We ran vdW-DF3-opt2 on tetragonal NdBiCuO<sub>4</sub> (I4mm, tetragonal) and found that its ρ is 8.21 g/cm3, its energy relative to the most stable decomposition products is 11 meV per atom and its electronic DOS g(E<sub>F</sub>) is 0.11 per eV per atom.
When monoclinic LaBiOS<sub>2</sub> (P2<sub>1</sub>/m, monoclinic) is calculated with r²SCAN+rVV10, the ρ is 6.22 g/cm3, the energy relative to the most stable decomposition products is -6 meV per atom and the atomisation energy per atom is 5.14 eV per atom.
When monoclinic K<sub>3</sub>FeO<sub>3</sub> (C2/m, monoclinic) is calculated with r2SCAN, the ρ is 2.96 g/cm3 and the atomisation energy per atom is 3.87 eV per atom.
When rhombohedral Hf<sub>2</sub>ZrNi<sub>9</sub> (R-3m, rhombohedral) is calculated with r2SCAN, the ρ is 10.68 g/cm3, the atomisation energy per atom is 5.50 eV per atom and the electronic DOS g(E<sub>F</sub>) is 0.249 per eV per atom.
We ran r2SCAN on orthorhombic MnB<sub>4</sub> (Immm, orthorhombic) and found that its ρ is 4.48 g/cm3, its energy relative to the most stable decomposition products is 12 meV per atom, its atomisation energy per atom is 5.82 eV per atom and its electronic DOS g(E<sub>F</sub>) is 0.06 per eV per atom. Measurements on MnB4 (C2/m) find a density of 4.45 g/cm³ (X-ray density).
We ran r2SCAN on TaCoNi (Imma) and found that its ρ is 13.07 g/cm3, its energy relative to the most stable decomposition products is 82 meV per atom, its atomisation energy per atom is 5.94 eV per atom and its electronic DOS g(E<sub>F</sub>) is 0.81 per eV per atom.
We ran r²SCAN+rVV10 on Tl2MnO4 (C2/m) and found that its ρ is 7.78 g/cm3 and its atomisation energy per atom is 4.04 eV per atom.
When Tl3SbS3 (R3m) is calculated with r²SCAN+rVV10, the ρ is 7.02 g/cm3, the energy relative to the most stable decomposition products is 134 meV per atom and the atomisation energy per atom is 3.02 eV per atom.